{"compound": "Ti3Ni4Ge2SnSi", "space_group": "Imm2", "method": "r²SCAN", "remark": "doubtful: the cell and its end members may not have kept one structure", "energy of mixing from Ti3Ni4Ge2Si2 and Ti3Ni4Ge2Sn2 in the Immm structure [meV/atom]": 2.312}